At the RPBE level, B at the Σ3 (112)[1-10] symmetric tilt grain boundary (coherent twin) in bcc W (1.36 solute atoms per nm²) (remark: the same calculation in r2SCAN missed its lab check) shows a segregation energy from its most stable site in bulk W (negative if bound) (most stable site) of -1.54 eV.